We ran PBEsol on GaInCu2O4 in P2/m and found that its formation energy is -1.24 eV per atom.
As measured, Mo2N (phase not stated) has a formation enthalpy of -0.282 eV/atom (298.15 K, combustion calorimetry). We ran LDA on Mo2N (dimolybdenum nitride) in P-31m and found that its formation energy is -0.59 eV per atom.
When PbZrO3 (lead zirconate) in Cm is calculated with LDA (remark: doubtful: it includes the strain energy of another functional's geometry), the formation energy is -2.86 eV per atom.
When SeAsPO6F2 in P3 is calculated with r2SCAN+D3(BJ), the volume is 13.4 Å³ per atom.
We ran MACE-MPA-0 (machine-learned potential) on InZnTi4O2 in P-6m2 and found that its lowest optical phonon at the zone centre (negative if imaginary) is 65.57 cm⁻¹.
When Fe2Ni2Al in R-3m is calculated with RPA@PBEsol (remark: doubtful: it includes the strain energy of another functional's geometry), the formation energy is -0.22 eV per atom.
When TiAg2Li2Se4 in C222 is calculated with rMS-RPBEl, the hole mass (harmonic mean over directions) is 0.647 m_e.
We ran HSE06 on VTa5 in P4/mmm (+1.5% uniaxial strain along [110]) and found that its volume is 17.4 Å³ per atom.
When Al2Li2SiGe in P-4m2 is calculated with PBE0 (remark: doubtful: it includes the strain energy of another functional's geometry), the energy of mixing from LiAlGe and LiAlSi in the F-43m structure is 0.101 meV/atom.
When ZnHgCd2S4 in P-4m2 is calculated with LDA, the elastic constant C13 is 64.68 GPa, the elastic constant C33 is 90.58 GPa, the elastic constant C44 is 29.52 GPa, the Poisson's ratio (Hill average) is 0.369, the longitudinal speed of sound in a polycrystal is 4.191 km/s and the transverse speed of sound in a polycrystal is 1.910 km/s.
We ran r²SCAN on GeSi13 in R3m and found that its hole mass (harmonic mean over directions) is 0.217 m_e.
We ran M06 on K2PtS2 in Immm (+3% biaxial strain in the (010) plane) and found that its calculated band gap is 3.39 eV.